First-principles data

aqueous conversion of [In(C2H7NO)2(H2O)2]³⁺ (distorted octahedral, singlet, ligand bound by 2 alcohol OH and 2 amine N, protonated at coordinated alcohol O ×2) to [In(C2H7NO)2(H2O)4]³⁺ (pentagonal bipyramidal, singlet, ligand bound by 1 alcohol OH and 2 amine N, protonated at alcohol O and coordinated alcohol O), balanced by liquid water; ligand, in any protonation state: ethanolamine | PBE0-D3(BJ)/SMD//B3LYP-D4 with no outer waters (remark: not checked against measurements) | ΔG° at 25 °C: 27.3 kJ/mol
aqueous-phase breaking of the Si-Br bond of SiH₃-Br by the F⁻ ion, 3 further explicit waters, etchant at 1 mol/L, associative path | DLPNO-CCSD(T)/CBS//B3LYP-D4 plus ωB97M-V/SMD solvation (remark: this method missed its lab check; no saddle was found, so a constrained structure stands in for it) | Gibbs free energy of TS2 (Si–Br bond cleavage) relative to the separated reactants at 25 °C: -24.6 kJ/mol
gaseous Zr(NH2)3(NMe2), name: triamido(dimethylamido)zirconium | binary-encounter-Bethe (BEB) theory on Hartree-Fock orbitals with an ωB97M-V threshold (remark: not checked against measurements; Hartree-Fock's electronic state may differ from DFT's) | total ionization cross section at an incident electron energy of 10 eV: 0.393 Å² | total ionization cross section at an incident electron energy of 12 eV: 1.36 Å² | total ionization cross section at an incident electron energy of 15 eV: 3.27 Å² | total ionization cross section at an incident electron energy of 20 eV: 7.45 Å² | total ionization cross section at an incident electron energy of 30 eV: 13.5 Å² | total ionization cross section at an incident electron energy of 50 eV: 18.7 Å²
Dy2O3 (Ia-3), Ti on Dy's site, on the 8a site with 6 O neighbours at a mean 2.28 Å | r²SCAN | Bader charge on Ti for defect charge state q = +1: 2.36 e | Bader charge on Ti for defect charge state q = 0: 2.02 e | Bader charge on Ti for defect charge state q = -1: 1.61 e
wurtzite GaN alloyed with Mg and Si at 16.7% and 16.7% of the cation sites, respectively, stress-free, one quasi-random Ga32Mg8Si8N48 cell, uniform polarization reversal through the layered hexagonal structure | r²SCAN (remark: the same calculation in r2SCAN+rVV10 missed its lab check; real films switch at far lower fields) | intrinsic coercive field from the maximum slope of the switching path, forward: 42.8 MV/cm | intrinsic switching field from the maximum slope of the energy path, backward: 44.3 MV/cm
amorphous In-Zn oxide (In:Zn = 1:1), O atom (bonded to 2 In and 2 Zn; 3.31 Å from the defect) at an O vacancy holding one H (charge +1; as H on metal; the missing O was bonded to 2 In and 1 Zn; nearest metals Zn at 1.9 Å, In at 1.9 Å, In at 2.1 Å, Zn at 3.4 Å and Zn at 3.5 Å) | LAK on r2SCAN geometries (remark: such values missed their lab check; a learned potential made the glass) | ¹⁷O quadrupole coupling C_Q (eQV_zz/h): -2.26 MHz
gas-phase dissociative ionization e⁻ + Ga(iPr) → Ga + iPr⁺ + 2 e⁻ | PBE0-D3(BJ)//ωB97X-D3(BJ) (remark: not checked against measurements) | thermochemical threshold E_th(0 K): 9.51 eV
antiparallel bilayer of ZrS2 on H-MoTe2 midway between AbA BaC and AbA CbA stacking, sites lettered from the bottom, anions in capitals, strained to a common lattice | rev-vdW-DF2 (remark: not checked against measurements; rough, as the gap is nearly or fully closed) | electrostatic potential difference (vacuum above minus vacuum below): -452.7 mV
tetragonal P42/nmc ZrO₂ with Nd substituting 6.25% of the cation sites and charge-compensating vacancies on 1.56% of the O sites, clamped to the polar phase's (111) plane at 0% biaxial strain, in its own lowest orientation, one quasi-random Zr30Nd2O63 cell | LDA (remark: the same calculation in r2SCAN+rVV10 missed its lab check) | mean static relative permittivity at constant strain: 38.9 | zero-frequency out-of-plane permittivity, strain-clamped, with the fourfold axis roughly 55° from the film normal: 38.1 | smallest principal value of ε_r^S (static): 28.0 | intermediate principal component of the static permittivity tensor (clamped): 33.9 | maximum principal static dielectric constant, strain-clamped: 54.8
periclase (MgO), V_O–V_Mg pair, in its lowest form at each charge | r²SCAN (remark: not checked against measurements) | relaxation volume of the defect with charge 0: 3.8 Å³ | lowest (most negative or least positive) strain derivative of the formation energy among defect orientations, (001) biaxial tension, q = 0: -113 meV/% | biaxial strain coefficient of the defect formation energy ((001) plane, tensile positive), highest value over all orientations, charge state 0: -26 meV/% | minimum ∂E_form/∂ε over orientations, uniaxial tension along [110] with lateral relaxation, charge state 0: -54 meV/% | strain derivative of the defect formation energy for uniaxial stress along [110] (tensile strain positive), charge state 0, maximum over defect orientations: -12 meV/%
bare amorphous InGaZnO₄ substrate, C atom (bonded to H, N and 2 C; one of 2 alike) of intact adsorbed SiH3(NiPr2), coverage 0.86 per nm² | r2SCAN ΔSCF on r2SCAN+rVV10 geometries (remark: its lab check passed, but had no case like this; one small patch, and a learned potential made the glass; partly dissociated, with a bond stretched by over 18%; at best metastable, as a reacted form is lower; a bond of the surface opens) | C 1s BE (vs. E_vac of the adsorbate-free surface, one-point calibration to experiment): 292.05 eV
AlN(101̄0) with NH₂ on every surface Al and H on every surface N, one per atom, reaction N-H* + SiH(NMe2)3 → N-SiH(NMe2)2* + HNMe2 (first ligand exchange), 0.93 nm² cell | r2SCAN+rVV10 | ZPE shift of the initial-state adsorption energy (before reaction): 0.01 eV
MoC (P6̄m2), aluminum diffusion via vacancies, on C's site, paired with a vacancy of C | optB86b-vdW on r2SCAN geometries (remark: not checked against measurements) | binding energy of the solute–vacancy pair (positive values mean binding): 0.31 eV
N2 adsorbed on Rh(111) precovered with 11.9 F per nm², 1.01 nm² cell | rev-vdW-DF2 (remark: this method missed its lab check on clean surfaces) | energy of adsorption (negative = exothermic): -0.51 eV | adsorption energy relative to that on the clean surface (positive = destabilized): 0.13 eV
wurtzite GaN (P63mc), Mo on Ga's site, charge +3, no free-carrier scattering, 1e20 defects/cm³, averaged over directions | r2SCAN + T-matrix and Boltzmann transport (remark: this method missed its lab check on dopants that give free carriers; the defect's scattering is probably a little low) | 300 K lattice thermal conductivity with phonon MFPs boundary-limited to 20 nm: 14.9 W m⁻¹ K⁻¹ | 300 K lattice thermal conductivity with phonon MFPs boundary-limited to 100 nm: 31.4 W m⁻¹ K⁻¹ | 300 K lattice thermal conductivity with phonon MFPs boundary-limited to 1000 nm: 64.7 W m⁻¹ K⁻¹
rearranged form of amorphous SiO2 with F, one impact of a neutral 25 eV Ar atom, incident along the normal, aimed at a point 0.1 Å from the middle of the widest gap between the top atoms, on a line that passes 1.84 Å from F 0.5 Å below the top and 1.56 Å from O 1.2 Å below the top, slab at 0 K, depths below the host's highest atom, negative above it | r2SCAN molecular dynamics (remark: the total energy wasn't well conserved; one trajectory, not a mean; a learned potential made the glass) | potential energy gained by the system at time 39.8 fs: 4.03 eV | potential energy gained by the system at time 47 fs: 7.48 eV | potential energy gained by the system at time 55.6 fs: 12.64 eV | potential energy gained by the system at time 118 fs: 14.94 eV | potential energy gained by the system at time 224.2 fs: 13.80 eV | potential energy gained by the system at time 335.9 fs: 10.86 eV
bare ruthenium(0001), reaction Ru(dmpd)2 → C14H21Ru* + H* (by C-H scission; Ru(dmpd)2 = bis(2,4-dimethylpentadienyl)ruthenium) at a full inhibitor layer of butanethiol (bound by BuSH → C4H9S* + ½ H2; 5.7 per nm²), less one molecule per cell,, 1.57 nm² cell, gas at 10 Pa | transition-state theory on rev-vdW-DF2//r2SCAN+rVV10 (remark: not checked against measurements; a product has no bond to the surface, and might desorb; an unconfirmed saddle; with estimated vibrations) | log10(k_rev/s⁻¹) at 250 °C: -7.0
bare Ru(0001) versus amorphous SiO2 with 4.1 OH per nm², initial uptake of tricarbonyl(trimethylenemethane)ruthenium after the inhibitor 2,2,6,6-tetramethyl-3,5-heptanedione (enol) (100 Pa; a layer with a one-molecule gap in each cell wherever it stays), precursor at 10 Pa | transition-state theory on rev-vdW-DF2//r2SCAN+rVV10 (no better than guessing on published processes) (remark: this method missed its lab check on sticking probabilities; first steps on ideal surfaces, not a film's selectivity; one patch of a glass that a learned potential made; the reference surface relaxed to a lower form; the slab has a lower form; this approach missed its lab check on selectivity; uptake on Ru(0001) is rough; uptake on SiO2 may be too low) | decadic logarithm of the uptake rate ratio r(Ru(0001))/r(SiO₂) at 150 °C: 8.7
gas-phase ion-pair formation e⁻ + W(vinyl)Cl5 → WCl5⁻ + C2H3⁺ + e⁻ | ωB97M-V//ωB97X-D3(BJ) (remark: not checked against measurements; far from the other functionals) | thermochemical threshold E_th(0 K): 6.11 eV
reaction cyclo[CH(SiCl)CHCHCHCH]* → cyclo[CH(Si)CHCHCHCH]* + Cl* on Si-terminated ZrSi2(021) (axes c < a < b) | harmonic transition-state theory on rev-vdW-DF2 (remark: this method missed its lab check on barriers) | lg(k_fwd/s⁻¹) at 200 °C: 9.9 | lg(k_fwd/s⁻¹) at 300 °C: 10.7 | lg(k_fwd/s⁻¹) at 400 °C: 11.3 | log10 of the reverse rate constant in s⁻¹ at 300 °C, per site at unit coverages: 2.3
OH-terminated amorphous Al₂O₃ (7.2 OH nm⁻²), reaction OH* + tBuCOOH → O2CtBu* + H2O (tBuCOOH = pivalic acid), 1.11 nm² cell | optB88-vdW//r2SCAN+rVV10 (remark: not checked against measurements; one patch of a glass that a learned potential made; the slab has a lower form) | reaction energy from the separated reactants to the adsorbed products: -1.34 eV | overall reaction energy, separated reactants to separated products (annealed surface): -0.55 eV
gas-phase dissociative electron attachment e⁻ + InMe2(tBu) → InMe(tBu)⁻ + CH3 | r2SCAN-D4//ωB97X-D3(BJ) (remark: not checked against measurements) | thermochemical threshold E_th(0 K): 1.05 eV
tetragonal P42/nmc Hf₀.₅Zr₀.₅O₂ with La substituting 6.25% of the cation sites and charge-compensating vacancies on 1.56% of the O sites, clamped to the polar phase's (111) plane at -1% biaxial strain, in its own lowest orientation, one quasi-random Hf15Zr15La2O63 cell | GGA-PBEsol (remark: not checked against measurements; the tetragonal cell is distorted, and is tetragonal only on average) | smallest pseudocubic lattice constant: 5.098 Å | intermediate edge length of the pseudocubic cell: 5.107 Å | largest of the three pseudocubic cell lengths: 5.225 Å
wurtzite AlN alloyed with In and Y at 12.5% and 12.5% of the cation sites, respectively, stress-free, one quasi-random Al36In6Y6N48 cell, single domain | HSE06 (remark: the same calculation in r2SCAN+rVV10 missed its lab check) | piezoelectric strain constant d33: 8.9 pm/V | piezoelectric strain constant d31: -3.8 pm/V | piezoelectric strain constant d15: -4.2 pm/V | d33,f with in-plane substrate clamping, along c: 5.85 pm/V
2H-WSe₂ (P6₃/mmc), P_Se–Cl_Se pair, 2H polytype, at the measured lattice, charge 0, atom: W with 1 P at 2.43 Å, 1 Cl at 2.47 Å and 4 Se at 2.51 to 2.54 Å, 2.4 Å from the defect | HSE06 ΔSCF on r2SCAN geometries (remark: such values missed their lab check, which had only other elements) | W 4f core-level shift relative to the perfect crystal: 0.07 eV
clean (1̄11) face of ZrO₂ in the monoclinic phase, C atom (in C2H6N; bonded to 3 H and N; 1.5 Å above the adsorbate-free surface's top heavy atom) of the adsorbed product of the step SiMe3(NMe2) → SiMe3* + NMe2*, coverage 0.75 per nm² | PBEsol ΔSCF on r2SCAN+rVV10 geometries (remark: not checked against measurements; the product may have lower forms) | C 1s core-electron binding energy (CEBE) relative to that of C with 3 H and one N as bonded neighbours in the free Me3SiNMe2 molecule: -1.19 eV
Si2N2O (Cmc21), O on N's site next to a vacancy of Si, charge -3, C1 symmetry | PBEsol at r2SCAN's lattice | average O–Si bond length over 2 bonds to the defect O: 1.610 Å
reaction MoO2(acac)2* + O* → MoO2(acac)* + CH3C(O)2CHC(CH3)O* on Mo(111), acac: acetylacetonate | rev-vdW-DF2 (remark: the saddle is only one stage's, and another may be higher; the barrier may be too low, as DFT didn't follow the whole path; DFT didn't follow the whole path) | length of the breaking Mo-O bond in the transition state: 3.27 Å | length of the forming C-O bond in the transition state: 1.42 Å | magnitude of the imaginary frequency at the transition state in the rigid-slab approximation: 94 cm⁻¹ | q_Bader(ads) at the TS: -3.63 e | ΔZPE‡ (forward): 0.06 eV
strontium-doped TiO₂ anatase with interstitial hydrogen (1 Sr in place of Ti and 2 H_int in 8 formula units), lowest arrangement found, stress-free, space group P2, the ideal anatase cell's axes a ≤ b, single domain at 0 K and fixed strain | r2SCAN+rVV10 with PBEsol's Born charges and ε∞ (remark: this method missed its lab check) | Tr(ε_static)/3: 31.3 | a-axis static dielectric constant: 35.1 | static ε_r along b: 35.1 | ε_c(0): 23.8
cleavage of the Si-N bond in Si(NH₂)₃-N(SiH₃)₂ (Si3N4 cluster model) by aqueous HF in the presence of H₃PO₄, 3 further explicit waters, etchant at 1 mol/L, its parts already together, an alternative to the lowest path found, associative path | PBE0-D3(BJ)/SMD//B3LYP-D4 (remark: this method missed its lab check; ωB97M-V's Si-N barriers are far below those from measured etch rates) | Gibbs free energy of activation ΔG‡ at 25 °C for the greatest climb from the reactants or any previously reached minimum: 123.8 kJ/mol
beta-Ga2O3 (C2/m), Cu on Ga's site, in its lowest form at each charge | HSE06 (remark: the supercell may bias an open shell's anisotropy; not checked against measurements) | change in defect formation energy at -1.5% volumetric strain under hydrostatic deformation, charge state -1, Fermi level at the VBM: 52 meV | change in defect formation energy at +1.5% volumetric strain under hydrostatic deformation, charge state -1, Fermi level at the VBM: -53 meV | strain-induced shift in formation energy under -2% in-plane biaxial strain on (001), q = -1, E_F = E_VBM: 93 meV | strain-induced shift in formation energy under +2% in-plane biaxial strain on (001), q = -1, E_F = E_VBM: -221 meV | formation energy relative to the unstrained crystal at -1% strain under [100] uniaxial stress, charge -1, Fermi energy at the valence band edge: -12 meV | formation energy relative to the unstrained crystal at +1% strain under [100] uniaxial stress, charge -1, Fermi energy at the valence band edge: 8 meV
reaction TaF₄Cl(g) → TaF₄(g) + Cl(g) | PBE0-D3(BJ)//ωB97X-D3(BJ) (remark: not checked against measurements) | bond dissociation energy (BDE) at 0 K: 4.25 eV